BaZnSiS4 in Fdd2 / r2SCAN+rVV10 / ΔE(VB1–VB2) 0.00 eV
orthorhombic Al5 As3 S3 in Pmm2 / r2SCAN / non-SOC r2SCAN band gap 1.97 eV
Mn2NiIr in I-4m2 / r2SCAN / enthalpy of formation -0.3 eV/atom
triclinic Ag2 Ba1 Se1 Si1 Te3 in P1 / r2SCAN+rVV10 / bulk modulus K 32 GPa